Simulation summary

According to PBEsol, Nb4Pt(100) (C2/m) (d_slab = 13.2 Å) has a WF of 3.69 eV.
According to HSE06, ZrRh3Zn2(10-10) (P-3m1) (d_slab = 11.3 Å) has a WF of 3.90 eV.
At the MGGAC level, the (10-10) surface of Y2ZrZn3 (P-3m1) (4.2 Å film) shows a WF of 3.13 eV.
At the PBEsol level, La3Ni2Ge2(010) (Immm) (d_slab = 8.6 Å) shows a WF of 2.75 eV.
At the HSE06 level, Pt7Ag5(001) (C2/m) (d_slab = 20.6 Å) shows a WF of 5.20 eV.
According to v2-sregTM, a (100) film of La2AgSn2 (about 8 Å thick (on the ordered crystal's own axes), with Y for the outermost La) has a WF of 3.32 eV.
At the rMGGAC level, the (110) surface of half-Heusler MgPdSb (F-43m) (6.6 Å film) shows a WF of 4.33 eV.
According to HSE06, the (100) surface of LaCo2Ga5 (Immm) (9.9 Å film) has a WF of 4.33 eV.
According to WC, La3Pd6Zn2Al(10-10) (P-3m1) (d_slab = 14.7 Å) has a WF of 3.61 eV.
At the HISS level, LaCu2GaSn(100) (P4/nmm) (d_slab = 10.9 Å) (remark: doubtful: the cells may differ in a second way, such as a distortion that only some of them made, so their differences needn't come from the stated change) shows a WF of 4.05 eV.
At the TASK level, Ag3Al4(11-20) (R-3m) (d_slab = 4.4 Å) (remark: doubtful: the cells may differ in a second way, such as a distortion that only some of them made, so their differences needn't come from the stated change) shows a WF of 4.06 eV.
At the r2SCAN+rVV10 level, an isolated sheet of TaCo2Te3 (P2_1/m) (2L) shows a WF of 4.52 eV.
At the PBEsol level, Au2GeSb(100) (Pmmn) (d_slab = 12.5 Å) shows a WF of 4.56 eV.
At the v2-sregTM level, the (110) surface of CrTaC2 (P4/mmm) (8.6 Å film) shows a WF of 4.05 eV.
At the PBEsol level, a slab model of the (111) surface of Mn3Rh (thickness ≈ 8 Å, Fe substituted for the outermost Mn) (remark: doubtful) shows a WF of 5.07 eV.
At the r2SCAN level, a slab model of the (100) surface of TiCo2Al (thickness t ≈ 9 Å (ordered-cell indices), Ga substitution at the outermost Al sites) (remark: doubtful: the cells may be in different spin or electronic states, so their differences needn't come from the stated change) shows a WF of 4.00 eV.